Computed values

r2SCAN meta-GGA predicts that a (100)-oriented surface of V5GaAl2 (I4/mmm) (5.5 Å thick layer) has a γ_surf of 2.16 J m-2. DFT-LDA gives a (0001)-oriented surface of tricopper silicide (P6_3/mmc) (10.2 Å thick layer) (remark: doubtful: it includes the strain energy of another functional's geometry) a γ_surf of 1.50 J m-2. DFT-LDA predicts that a (10-10)-oriented surface of CaCdPb (P-62m) (20.0 Å thick layer) (remark: doubtful: it includes the strain energy of another functional's geometry) has a γ_surf of 0.99 J m-2. MACE-MPA-0 (machine-learned potential) predicts that a (11-20)-oriented surface of HfAuIn (P-6m2) (4.7 Å thick layer) has a γ_surf of 0.82 J m-2.